First-principles data

## TiRh3Au5 [Imm2]
r2SCAN meta-GGA results
remark: doubtful
ΔH_mix relative to TiRh8 (I4/mmm) and TiAu8 (I4/mmm): -0.772 meV atom⁻¹